According to DFT (r2SCAN), AgAsO3 [C2/m, no. 12] has a mass density of 6.30 g/cm3, an energy relative to competing phases of 36 meV/atom and a cohesive energy of 3.80 eV/atom.
According to DFT (r2SCAN), Na2Li3AuS3 [Aem2, no. 39] has a mass density of 3.47 g/cm3, an energy relative to competing phases of 58 meV/atom and a cohesive energy of 3.31 eV/atom.
Experiment gives PO2 (phase not stated) a density of 2.54 g/cm³ (single crystal, 296 K). At the r2SCAN+rVV10 level, PO2 [Cm, no. 8] shows a mass density of 2.81 g/cm3 and a cohesive energy of 5.06 eV/atom.
At the r2SCAN+rVV10 level, K3Au3Bi2 [P63mc] shows a mass density of 6.71 g/cm3, an energy relative to competing phases of 60 meV/atom and a cohesive energy of 2.76 eV/atom.
At the DFT (r2SCAN) level, LaNi3Si2 [P6/mmm, no. 191] shows a mass density of 6.93 g/cm3, an energy relative to competing phases of 117 meV/atom, a cohesive energy of 5.13 eV/atom and a density of states at the Fermi energy of 0.81 per eV per atom.
At the DFT (r2SCAN) level, Na2TlBi5 [I4/mmm, no. 139] shows a mass density of 8.95 g/cm3, an energy relative to competing phases of 59 meV/atom, a cohesive energy of 2.10 eV/atom and a density of states at the Fermi energy of 0.49 per eV per atom.
According to DFT (r2SCAN), YGaO3 [P6_3/mmc, no. 194] has a mass density of 5.55 g/cm3, an energy relative to competing phases of 56 meV/atom and a cohesive energy of 6.07 eV/atom.
In the lab, SrCuO2 (Cmcm) shows a density of 5.32 g/cm³ (single crystal, X-ray density). At the DFT (r2SCAN) level, infinite-layer SrCuO2 [P4/mmm, no. 123] shows a mass density of 5.78 g/cm3, an energy relative to competing phases of 9 meV/atom and a cohesive energy of 4.77 eV/atom.
At the r2SCAN+rVV10 level, Ca2BeN2 [C2/m] shows a mass density of 2.73 g/cm3, an energy relative to competing phases of 40 meV/atom and a cohesive energy of 4.73 eV/atom.
In the lab, BiVO4 (pucherite, Pbcn) shows a density of 6.63 g/cm³ (calculated from unit cell, X-ray). At the DFT-PBE level, BiVO4 [Amm2, no. 38] shows a mass density of 3.57 g/cm3 and a cohesive energy of 5.28 eV/atom.
At the DFT (r2SCAN) level, K2FeO3 [C2/c, no. 15] shows a mass density of 3.33 g/cm3 and a cohesive energy of 4.14 eV/atom.
According to DFT (r2SCAN), CuMnFeTe3 [Cc, no. 9] has a mass density of 5.50 g/cm3, an energy relative to competing phases of 83 meV/atom and a cohesive energy of 3.32 eV/atom.
At the DFT (r2SCAN) level, LaZnPO [P4/nmm, no. 129] shows a mass density of 5.75 g/cm3 and a cohesive energy of 5.00 eV/atom.
According to DFT-PBE, Li2(N3)Cl [C222, no. 21] has a mass density of 1.23 g/cm3 and a cohesive energy of 4.09 eV/atom.
At the r2SCAN+U level, CuGaCr4O8 [F-43m] shows a mass density of 5.42 g/cm3 and an energy relative to competing phases of 19 meV/atom.
At the r2SCAN+rVV10 level, CsAgSiCl6 [P-1, no. 2] shows a mass density of 3.17 g/cm3, an energy relative to competing phases of 17 meV/atom and a cohesive energy of 3.34 eV/atom.